Computed values

* Si0.5Ge0.5(100), with OH on each dimer's Si and H on its Ge, on alternate sides of the row, etch step (*GeH)(*Si)2Si(OH) + HF(g) + HF(g) → (*GeH)(*Si)2SiF + HF(g) + H2O(g) (HF replacing OH, with a second HF as the proton's relay), at the Si that starts bonded to O at 1.66, Si at 2.35, Si at 2.36 and Ge at 2.47 Å, whose 1.66 Å bond breaks, 1.22 nm² cell: r²SCAN+rVV10 (remark: its k-points omit Γ, so the gap may be too wide; one random arrangement of the alloy) lowest unoccupied level of the slab (after the step, with any gaseous product gone, relative to vacuum) -3.51 eV